According to G₀W₀@r2SCAN (with r2SCAN's spin-orbit coupling added), alpha-SrTa<sub>2</sub>O<sub>6</sub> has a calculated least direct gap by G0W0 with spin-orbit coupling of 5.27 eV and a calculated excess of the least direct gap over the band gap by G0W0 with spin-orbit coupling of 0.00 eV.
According to r2SCAN+rVV10, the (11-1) surface of Cs2(O2)Br (C2/m) has a surface energy of 0.17 J/m².
At the r²SCAN level, Ti<sub>2</sub>AlN MAX phase shows a spin polarisation of the current, negative for the minority spin of 0.00 %, a lowest plasma frequency of any direction of 3.54 eV, a highest plasma frequency of any direction of 4.14 eV, a resistivity times mean free path of 13.8 10⁻¹⁶ Ω m², a resistivity times mean free path, along the best axis of 13.6 10⁻¹⁶ Ω m² and a resistivity times mean free path, along the worst axis of 14.2 10⁻¹⁶ Ω m².
According to r²SCAN, the (201) surface of Rb2AlH2F3 (Cmmm) has a surface energy of 0.27 J/m².
According to r²SCAN, the (010) surface of Nd3Pd6Sb5 (Pmmn) has a surface energy of 1.00 J/m².
At the r²SCAN level, Heusler ScPt<sub>2</sub>Al shows a net moment of 0.00 μB per atom.
According to r2SCAN+rVV10 with the gap of HSE06, with independent particles, In7Te10 (R32) has a highest principal long-wave refractive index of 2.93 and an energy of the single oscillator that stands for its dispersion of 3.9 eV.
At the AMSET without the carriers' screening of phonons (r2SCAN's bands fitted to HSE06's, with spin-orbit coupling) level, rhombohedral Ag<sub>2</sub>SnCl<sub>6</sub> (R-3) shows a Seebeck coefficient with 10¹⁹ holes per cm³ at 900 K by AMSET of 664 μV/K, a rate at which polar phonons scatter holes in the pure crystal at 900 K of 1699.0 per ps and a share of polar phonons in the pure crystal's scattering of holes at 900 K of 72 %.
According to r²SCAN, the (11-20) surface plane of hexagonal BaGa<sub>2</sub>O<sub>4</sub> (P6<sub>3</sub>) has a surface energy of 1.16 J/m².
In experiments on Bi2GeTe4 (R-3m), the band gap is 0.2 eV (0 K), the band gap is 0.18 eV and the density is 7.54 g/cm³ (hexagonal). According to HSE06+D3, rhombohedral Bi<sub>2</sub>GeTe<sub>4</sub> (R-3m) has a calculated least direct gap of 0.77 eV, a calculated band gap with spin-orbit coupling of 0.06 eV, a density of 7.82 g/cm³ and an energy above competing phases of 6 meV/atom.
At the r²SCAN level, the (100) surface plane of orthorhombic Hf<sub>2</sub>Ni<sub>3</sub>As<sub>3</sub> (Pnma) (NM calculation) shows a work function of 3.86 eV.
According to r²SCAN, the (102) surface plane of tetragonal ordered Mg<sub>0.25</sub>Hg<sub>0.25</sub>Zn<sub>0.5</sub>Se (I-42m) has a surface energy of 0.37 J/m².
According to r²SCAN, the (10-10) surface plane of trigonal Mg<sub>2</sub>Pd<sub>3</sub>Sb (P-3m1) has a work function of 4.54 eV.
According to Boltzmann equation in r2SCAN+rVV10, monoclinic Bi<sub>2</sub>AsS<sub>2</sub> (C2/m) has a share of the lattice thermal conductivity that is tunnelling between modes at 300 K by the Boltzmann equation in r2SCAN of 5.60 %, a ratio of the best direction's lattice thermal conductivity to the worst's at 300 K by the Boltzmann equation in r2SCAN of 2.96, a lattice thermal conductivity in its worst direction at 300 K by the Boltzmann equation in r2SCAN of 1.18 W/(m K), a mean width of the phonons, as a share of their frequency, at 300 K by the Boltzmann equation in r2SCAN of 3.15 % and a mean lattice thermal conductivity in r2SCAN with dispersion forces at 300 K of 2.01 W/(m K).
According to DD-r2SCANH with spin-orbit coupling, tetragonal OsAl<sub>3</sub> (P4<sub>2</sub>/mnm) has a calculated band gap of 0.85 eV.
At the r²SCAN level, the (101) surface of Tb4O4S3 (Amm2) (remark: may be polar) shows a surface energy of 1.01 J/m².
According to r²SCAN, rhombohedral MgAg<sub>3</sub>In<sub>3</sub> (R3m) has a volume of 21.2 Å³ per atom.
According to G₀W₀@r2SCAN, tetragonal ordered CdTe<sub>0.25</sub>Se<sub>0.75</sub> (I-42m) (start: r²SCAN, carriers: electrons) has an electron mass by G0W0, in the lightest direction of 0.11 mₑ, an electron mass by G0W0, in the heaviest direction of 0.11 mₑ, an assured density-of-states mass of the electrons by G0W0 of 0.11 mₑ, a complexity factor of the electrons by G0W0 of 0.9 and an assured complexity factor of the electrons by G0W0 of 0.9.
At the DD-r2SCANH with spin-orbit coupling level, trigonal ordered Ge<sub>0.75</sub>Si<sub>0.25</sub>O<sub>2</sub> (P3<sub>2</sub>21) shows a calculated band gap of 8.10 eV.
According to r2SCAN+rVV10, rhombohedral ordered Mg<sub>0.5</sub>Cd<sub>0.5</sub>Br<sub>2</sub> (R-3m) has a volume of 27.7 Å³ per atom.
At the r2SCAN+rVV10 level, Ge2S3 (C2/m) shows a volume of 25.9 Å³ per atom.
According to r²SCAN, orthorhombic PrNi (Cmcm) has a bulk modulus of 62 GPa.
At the r2SCAN+rVV10 level, the (10-1) surface plane of triclinic TlTeS (P1) shows a surface energy of 0.33 J/m².
At the GGA-PBEsol level, monoclinic La<sub>4</sub>GeSbTe<sub>2</sub> (P2/m) shows a shear modulus of 32 GPa and a Young's modulus of 82 GPa.